Calculated properties

In2S3 (space group Pbcn)
functional: r2SCAN+rVV10
calculated bandgap energy: 1.0 eV
measured: In2S3 (I41/amd): band gap = 2.1 eV

VB2 (space group C2/m)
functional: r2SCAN
mass per unit volume: 5.09 g/cm^3
formation energy with respect to competing phases: 69 meV per atom
N(E$_{F}$): 0.38 per eV per atom
measured: VB2 (P6/mmm): density = 5.062 g/cm³ (X-ray density)

Rh$_{2}$Ir$_{3}$(105) surface (space group I4/mmm)
functional: r2SCAN
remark: on (105), next to Ir
ΔE‡_diss(H$_{2}$O*, r²SCAN): 0.72 eV
r2SCAN activation energy for H$_{2}$O dissociation from the gas phase: 0.30 eV
r2SCAN dissociative adsorption energy of H$_{2}$O (adjacent fragments): -0.26 eV
energy of the H$_{2}$O dissociation transition state with the r2SCAN functional: 0.3 eV

Be$_{2}$Si$_{2}$As$_{3}$P (space group C2)
functional: HSE06 with spin-orbit coupling where it matters, averaged at 300 K, over all directions
direction-averaged hole mass from HSE06: 0.42 mₑ

Cr5Se8 (space group C2/m)
functional: r2SCAN
remark: the magnetic order is undecided
maximum local magnetic moment: 3.07 μB
magnetic polarization J: 0.62 T
magnitude of the spin polarization at the Fermi level: 91 %
min(E$_{non}$-FM) − E$_{FM}$: 0.0 meV per magnetic atom

ZnInO(BO$_{3}$) (space group Pnma)
functional: r2SCAN+rVV10
shear modulus of elasticity: 59 GPa
E: 156 GPa

Na$_{3}$Ga$_{2}$(PO$_{4}$)$_{2}$F$_{3}$ (space group Cmcm)
functional: HSE06
calculated direct gap E$_{g}$^dir: 6.08 eV

BaHg$_{3}$ZnTe$_{5}$ (space group P2$_{1}$2$_{1}$2$_{1}$)
functional: r2SCAN+rVV10
formation energy from the elements: -0.6 eV per atom

Ni4V9O27 (space group P-1)
functional: r2SCAN+U
remark: the magnetic order is undecided
magnetization M: 0.2 Bohr magnetons per atom

Ti9Mo6N14 (space group P63/mcm), (10-13) surface
functional: r2SCAN
surface formation energy: 2.2 J/m2

Ag$_{2}$HfO$_{3}$(10$\bar{1}$0) surface (space group P31m)
functional: r2SCAN
surface formation energy: 1.4 J/m2

divanadium phosphide(112) surface (space group Pnma)
functional: r2SCAN
surface formation energy: 2.0 J/m2

NiAs-type VP (space group P63/mmc)
functional: r2SCAN
mass per unit volume: 4.86 g/cm^3
formation energy with respect to competing phases: -65 meV per atom
cohesive energy E$_{c}$: 4.95 eV per atom
N(E$_{F}$): 0.38 per eV per atom
measured: density = 5 g/cm³ (hexagonal, theoretical density)

Mg3TeSe2 (space group Immm)
functional: r2SCAN+rVV10
shear modulus of elasticity: 42 GPa
E: 102 GPa

MgHf6N3S6 (space group P-31m)
functional: OFR2
formation energy from the elements: -1.7 eV per atom

Zn$_{8}$FeGa$_{3}$O$_{9}$N$_{3}$(010) surface (space group P1)
functional: RPBE
remark: on the FeGaON side of (010), with the saddle 0.46 eV below the gas
DFT-RPBE H$_{2}$O dissociation barrier starting from the gas-phase molecule: 0.00 eV

Tl$_{2}$Mo$_{3}$O$_{12}$ (space group R$\bar{3}$)
functional: r2SCAN+U
cell volume per atom: 20 Å³/atom

Bi$_{3}$O$_{2}$S$_{2}$I (space group P4nc)
functional: r2SCAN+D4
mass per unit volume: 7.71 g/cm^3
formation energy with respect to competing phases: 9 meV per atom

YOsAl$_{2}$ (space group Cmcm)
functional: r2SCAN
calculated bandgap energy: 0.0 eV

TlTc$_{2}$O$_{8}$ (space group P$\bar{1}$)
functional: HSE06
calculated direct gap E$_{g}$^dir: 2.96 eV
calculated E$_{g}$^SOC: 2.81 eV

NiZn$_{2}$(012) surface (space group Pnma)
functional: RPBE
remark: relaxed again to a volume 8% larger than its try's
RPBE ΔE$_{ads}$(*O): 0.07 eV
CO adsorption energy (RPBE): -1.31 eV
E$_{ads}$(O) − E$_{ads}$(CO) (RPBE): 1.38 eV

LaIrIn(0001) surface (space group P6$_{3}$/mmc)
functional: r2SCAN
r2SCAN molecular adsorption energy of CH$_{4}$: -0.10 eV

HfTa$_{3}$(111) surface (space group Fm$\bar{3}$m)
functional: r2SCAN+rVV10
surface formation energy: 2.8 J/m2

TlIn$_{7}$P$_{8}$(110) surface (space group F$\bar{4}$3m)
functional: r2SCAN+rVV10
surface formation energy: 0.8 J/m2

InGa$_{7}$N$_{8}$(001) surface (space group Cm)
functional: r2SCAN+rVV10
remark: from the mean of two faces 0.7 eV apart
semi-local DFT electron affinity (EA): 3.89 eV
semilocal ionization energy: 5.74 eV

InNbMoO$_{7}$ (space group P2$_{1}$/m)
functional: G0W0@r2SCAN
calculated G0W0 band gap: 3.72 eV

V$_{7}$Te (space group Pm$\bar{3}$)
functional: r2SCAN
formation energy from the elements: -0.1 eV per atom

K$_{2}$La$_{5}$In$_{2}$Te$_{6}$(0001) surface (space group P6$_{3}$mc)
functional: r2SCAN+rVV10
surface formation energy: 0.5 J/m2

Th$_{2}$CAs(10$\bar{1}$4) surface (space group R$\bar{3}$m)
functional: r2SCAN+rVV10
surface formation energy: 1.1 J/m2

Y2MgPdO6 (space group P21/c), (100) surface
functional: r2SCAN
surface formation energy: 1.8 J/m2

FrGeCl$_{3}$ (space group Pm$\bar{3}$m)
functional: r2SCAN+rVV10
shear modulus of elasticity: 19 GPa
E: 47 GPa

Lu$_{15}$In$_{4}$NbN$_{20}$ (space group R3m)
functional: r2SCAN
shear modulus of elasticity: 132 GPa
E: 322 GPa